When a neutral Pt vacancy (site 4 of 5) in MoCoPt₁₄ in P4/mmm (32-atom cell, chemical potentials of the pure elements) is calculated with r²SCAN (remark: doubtful), the defect formation enthalpy ΔHf is 1.3 eV.

We ran r2SCAN+D3(BJ) on TaW2S4Te2 in Cm and found that its density ρ is 8.190 g/cc, its mean nearest-neighbor separation is 2.478 angstrom, its cell parameter a is 13.14 angstrom, its cell length b is 3.348 angstrom, its unit-cell edge length c is 10.17 angstrom and its angle between the a and c axes of the conventional cell is 122.4 degrees.

When a neutral O interstitial in Pt3Pd3Zn in P63/m (28-atom cell) is calculated with HSE06, the density of states within about 0.4 eV of the Fermi energy is 0.816 states/eV per atom.

When NpCl4 in I41/amd is calculated with r²SCAN, the computed band gap is 0.5 eV.